Formula  Space group  Functional  Remark  Result
bandylite (Cu[B(OH)4]Cl)  -  r2SCAN  -  C16 -3.0 GPa
C10H10N4OS  P-1  r²SCAN+rVV10  -  C45 -0.7 GPa; C46 -3.2 GPa; C56 2.0 GPa
Sc2Ir3Al  Cmmm  r2SCAN  -  C44 110 GPa; C55 107 GPa; C66 99.3 GPa
InSn4Te5  Immm  r²SCAN+rVV10  -  C44 11.8 GPa; C55 52.4 GPa; C66 13.9 GPa
HfTi3P2  I4mm  r2SCAN  -  C11 243 GPa; C12 134 GPa; C13 96.5 GPa; C33 326 GPa; C44 87.4 GPa; C66 134 GPa
NiIr  Pmmn  r2SCAN  -  C11 506 GPa; C12 154 GPa; C13 181 GPa; C22 489 GPa; C23 165 GPa; C33 472 GPa
Ca2CrF8  P-1  r²SCAN+U  -  C44 53.9 GPa; C55 29.8 GPa; C66 36.8 GPa; C14 16.9 GPa; C15 3.7 GPa; C16 8.1 GPa
DyCo12B6  R-3m  r2SCAN  -  C11 366 GPa; C12 161 GPa; C13 127 GPa; C33 395 GPa; C44 131 GPa; C14 -23.2 GPa
WMoTe4  Cmm2  r²SCAN+rVV10  elastically unstable  C44 -7.7 GPa; C55 51.4 GPa; C66 22.5 GPa
Y5GaTe5  C2/m  r²SCAN+rVV10  -  C11 95.1 GPa; C12 16.6 GPa; C13 29.7 GPa; C22 142 GPa; C23 15.6 GPa; C33 97.6 GPa
Ba2RuF8  C2/m  r2SCAN  elastically unstable  C11 90.6 GPa; C12 18.7 GPa; C13 48.6 GPa; C22 87.9 GPa; C23 27.7 GPa; C33 91.1 GPa
CaLa2In3  P-3m1  r2SCAN  -  C11 90.5 GPa; C12 30.4 GPa; C13 20.2 GPa; C33 99.0 GPa; C44 20.3 GPa; C14 14.3 GPa
TeO2  C2/c  r²SCAN+rVV10  -  C46 0.9 GPa
Hf2Co2Ni5  C2/m  r2SCAN  -  C46 10.1 GPa
SrCaTi2Ge2O10  P2_1  r2SCAN  -  C44 32.8 GPa; C55 77.9 GPa; C66 55.3 GPa; C15 47.9 GPa; C25 11.4 GPa; C35 5.4 GPa
Y3Mg3Pt2Ag  P-62m  r2SCAN  -  C11 109 GPa; C12 61.8 GPa; C13 70.4 GPa; C33 105 GPa; C44 31.6 GPa